DFT results

With r2SCAN meta-GGA, we obtain for Hf₃TaC₂N₂ [No. 65] (in the Hf₃ZrC₂N₂ lattice) a density of states within about 0.2 eV of the Fermi level of 0.279 states/eV per atom.
Calculations on intermetallic Sr₂AgAl [No. 38] with r2SCAN+D3(BJ) yield a formation energy of -0.19 eV per atom.